compound; symmetry; case; theory; result
orthorhombic GdScO₃ (gadolinium scandate); #62; -; PBEsol; largest spin moment on one atom 6.774 μB
tetragonal LaPdGa₃; #119; -; PET-OMat-S (machine-learned potential); formation energy -0.71 eV per atom
monoclinic gallium(III) oxide(100) surface; -; 12.1 Å film; PBE+D3; ionization potential 7.03 eV
GaAl5N6; R3; C substituting for N (site 4 of 4), 4.17% C; PBEsol; "net spin moment of the cell 0.999 μB; largest spin moment on one atom 0.276 μB"